With N12, we obtain for the (10-10) Rh2Ga2Ge surface [P-3m1, No. 164] (slab thickness = 14.3 Å) (remark: doubtful: it includes the strain energy of another functional's geometry) a specific surface energy of 1.56 J m-2.